PBEsol on r2SCAN+rVV10 geometries gives a polar o-phase (Pca21) HfO2 (011) film with 8 layers of metal ions and vacuum on both sides (P ∥ c, 4 H2O(ads) per face and 1 H⁺ transferred (+ face → − face) per 37 Å² cell) (remark: not checked against measurements; some molecules are loosely bound and turn easily; sensitive to the arrangement of H) a vacuum level at the polarization's positive face minus that at its negative face of 1.46 eV.

DD-PBE0 on HSE06 geometries predicts that As on Si's site in alpha-quartz SiO2 (P3221) (charge 0, spin 1/2, about C2 symmetry, nucleus: Si with 4 O at 1.61 to 1.62 Å, 4.73 Å from the atom with the most spin, mean of 2 alike) (remark: this charge is never the stable one) has a net spin on the atom (in its Voronoi cell) of 0.000 electrons.